DFT results

Crystal, Case, Theory, Remark, Result
"a-InGaZnO₄ (low density, 5.53 g/cc)", "Zn atom (bonded to 4 O at 1.96 to 2.04 Å), defect-free, quenched sample 4", HSE06 on r²SCAN geometries, such values missed their lab check; a learned potential made the glass, electric quadrupole interaction constant C_Q(⁶⁷Zn) -11.3 MHz
wurtzite AlN co-doped with Zn (4.17% of cation sites) and Zr (4.17% of cation sites), "stress-free, one quasi-random Al44Zn2Zr2N48 cell", r²SCAN+rVV10, this method missed its lab check, electromechanical coupling coefficient k_t² 8.0 %
diamond cubic Si, "interstitial Fe complexed with a substitutional B dopant, charge 0, spin 3/2, about C3v symmetry, nucleus: Si with 4 Si at 2.36 to 2.47 Å and 1 Fe at 2.41 Å, 2.41 Å from the atom with the most spin, mean of 3 alike", DD-PBE0 on HSE06 geometries, the isotropic part lacks core polarization, ²⁹Si isotropic hf coupling (Axx + Ayy + Azz)/3 -2.29 MHz; anisotropic HF interaction constant b for ²⁹Si (defined by A∥ = a + 2b) -2.05 MHz
ligand redistribution MoOCl₃(g) + Si₂H₆(g) → MoH(O)Cl₂(g) + SiH₃SiH₂Cl(g), -, transition-state theory with Eckart tunneling on ωB97M-V//ωB97X-D3(BJ), not checked against measurements, log10 of the per-collision reaction probability at 100 °C in the high-pressure limit -13.2; log10 of the per-collision reaction probability at 200 °C in the high-pressure limit -11.6; log10 of the per-collision reaction probability at 300 °C in the high-pressure limit -10.5; log10 of the per-collision reaction probability at 400 °C in the high-pressure limit -9.8
a-Si₃N₄ slab terminated by NH₂ (4.3 nm⁻²) and NH (4.3 nm⁻²), "reaction N-H* + HfCp(NMe2)3 → N-Hf(C5H5)(NMe2)2* + HNMe2 (HfCp(NMe2)3 = (cyclopentadienyl)tris(dimethylamido)hafnium) at a full inhibitor layer of CF3COOH (bound by CF3COOH + NH2* → C2O2F3* + NH3; 3.4 per nm²), less one molecule per cell,, 1.16 nm² cell", r²SCAN+rVV10, an unconfirmed saddle; one patch of a glass that a learned potential made; the slab has a lower form, transition-state Bader charge of the reacting H atom 0.43 e; transition-state Bader charge of the reacting Hf atom 2.39 e
amorphous In-Ga-Zn oxide (In:Ga:Zn = 5:1:3), "O atom (bonded to 4 In at 2.15 to 2.28 Å), defect-free, quenched sample 3", LAK on r²SCAN geometries, such values missed their lab check; a learned potential made the glass, electric quadrupole coupling constant C_Q of the O-17 nucleus 0.86 MHz
"SiH2(NEt2)2 adsorbed on fluorinated α-Al2O3(0001), with 15.3 bridging F per nm²", "coverage 0.73 per nm², intact", ωB97M-V//r²SCAN+rVV10, not checked against measurements, "adsorption energy, defined as E(adsorbate/surface) − E(surface) − E(free adsorbate) -0.61 eV"
low quartz (SiO₂), "interstitial H complexed with Ga incorporated on the Si sublattice, net spin 1 μB at charge +1 and 0 μB at charge 0", HISS + one-dimensional multiphonon theory with HSE06 coupling, "from an extrapolated curve; such values missed their lab check badly, and real capture can be far faster", hole capture cross section by direct multiphonon emission at room temperature for the defect in charge state 0 2.1e-15 cm²